DFT results

DFT-r2SCAN predicts that AlHf4N4 (I4/m) (at 16 GPa) has a computed E_gap of 0.00 eV.
DFT-r2SCAN gives AsBr6Cs2Na (No. 225) (lattice parameters set to Cs2NaInBr6 values) a computed E_gap of 2.76 eV.
DFT-r2SCAN predicts that D019 GeMn3 (+2.4% biaxial strain in (11-20), no Poisson relaxation) has a computed E_gap of 0.00 eV. Measurements on unstrained GeMn3 (phase not stated) find a band gap of 0 eV (a metal, no gap).
DFT-r2SCAN predicts that InSe2V (No. 187) has a computed E_gap of 0.00 eV.